Calculated properties

* SrLaCuSe3 [P-1]: hybrid DFT (HSE06) computed largest energy gap near the Fermi level 1.492 eV, computed HOMO-LUMO energy gap ΔEHL 1.492 eV
* Ga6In2P7As [R3m]: optB86b-vdW computed largest energy gap near the Fermi level 0.778 eV, computed HOMO-LUMO energy gap ΔEHL 0.778 eV